r²SCAN on r²SCAN+rVV10 geometries predicts that a freestanding (101)-oriented HfO₂ thin film 5 cation layers thick, cut from the ferroelectric orthorhombic Pca2_1 phase (polar along c, both faces bare) (remark: not checked against measurements; it may have no barrier to the lower form; only metastable) has a vacuum level at the polarization's positive face minus that at its negative face of -1.20 eV. r²SCAN+rVV10 predicts that a freestanding (111)-oriented Hf₀.₅Zr₀.₅O₂ thin film 5 cation layers thick, cut from the ferroelectric orthorhombic Pca2_1 phase (polar c axis, layer-by-layer Hf/Zr ordering, 1 adsorbed HF per face per 45 Å² surface unit cell) (remark: not checked against measurements; sensitive to the arrangement of H) has a vacuum level at the polarization's positive face minus that at its negative face of -1.50 eV and a change in ionisation energy from the bare film (from the bulk band edge, mean of both faces) of 0.57 eV. LDA on r²SCAN+rVV10 geometries gives a free-standing (111) film of 5 cation layers cut from polar orthorhombic (Pca21) ZrO2 (polar axis c, at -1.5% biaxial strain, with 1 × (OH⁻ added on the positive face and H⁺ added on the negative face) per 44 Å² cell) (remark: not checked against measurements; sensitive to the arrangement of H) a vacuum level at the polarization's positive face minus that at its negative face of 0.21 eV.